First-principles data

Crystal	Space group	Method	Computed band gap E$_g$ [eV]
Mn2SiTe4	Pccm	r2SCANh	1.76
rhombohedral Cd$_3$RhO$_6$	R$\bar{3}$, rhombohedral	DFT (r2SCAN)	0.00